Computed values

Within PBE+D3(BJ), NaCl-type LaP (+1.5% biaxial strain in the (001) plane) is found to have an energy relative to the unstrained cell of 7.213 meV/atom and a mean in-plane stress, positive in tension of 2.767 GPa.
SnGeTi2O8 in Pmmm (+0.8% uniaxial strain along [001]) was studied in HSE06 hybrid DFT (remark: doubtful: it includes the strain energy of another functional's geometry), where its energy relative to the unstrained cell equals 1.625 meV/atom.
Within MACE-MPA-0+D3(BJ) (machine-learned potential), orthorhombic Ba5In4S7Te4 in Imm2 (-1% biaxial strain in the (001) plane) is found to have an energy relative to the unstrained cell of 1.372 meV/atom and a mean in-plane stress, positive in tension of -0.707 GPa.
tetragonal K2Zn6O7 in P42/mnm (-0.8% biaxial strain in the (001) plane) was studied in DFT (PBEsol), where its energy relative to the unstrained cell equals 0.869 meV/atom and its mean in-plane stress, positive in tension equals -1.163 GPa.
Within SevenNet-0 (machine-learned potential), monoclinic MnFeAlSb in P21 (+1.5% uniaxial strain along [001]) is found to have an energy relative to the unstrained cell of 0.878 meV/atom and a uniaxial stress, positive in tension of 1.363 GPa.
Within Stillinger-Weber (force field), trigonal ordered HgS0.5Se0.5 in P3m1 (-1% biaxial strain in the (0001) plane) is found to have an energy relative to the unstrained cell of 1.662 meV/atom and a mean in-plane stress, positive in tension of -1.008 GPa.
Within DFT (PBEsol), zinc-blende ZnS in F-43m (+0.5% biaxial strain in the (111) plane) is found to have an energy relative to the unstrained cell of 0.429 meV/atom and a mean in-plane stress, positive in tension of 0.790 GPa.
Within PET-OMat-S (machine-learned potential), tetragonal TaAs in I41md (+0.8% biaxial strain in the (001) plane) is found to have an energy relative to the unstrained cell of 2.322 meV/atom and a mean in-plane stress, positive in tension of 2.554 GPa.